Calculated properties

When an O atom (bonded to 2 Ga and 2 Zn; 3.31 Å from the defect) at interstitial H (charge -1; as a hydroxyl; nearest metals Ga at 2.4 Å, Ga at 2.5 Å, Ga at 2.7 Å, In at 2.8 Å and Ga at 2.9 Å) in InGaZnO4 in the amorphous phase is calculated with LAK on r²SCAN geometries (remark: such values missed their lab check; a learned potential made the glass; it may ionize in a larger cell; metals trap two of the electrons, and in HSE06 such forms are almost never as stable as charge +1; the sign means little, as η is near 1), the nuclear quadrupole coupling constant C_Q of ¹⁷O is -1.47 MHz. When N2 on NH2/NH-covered amorphous Si3N4 (4.3 and 4.3 per nm², respectively) (coverage 0.86 per nm², intact) is calculated with r²SCAN+rVV10 (remark: one small patch, and a learned potential made the glass; the surface is metastable, as it has a lower form), the shortest nonbonded N···H distance between adsorbate N and surface H is 2.50 Å and the largest change in nitrogen-nitrogen bond length on adsorption is 0.000 Å.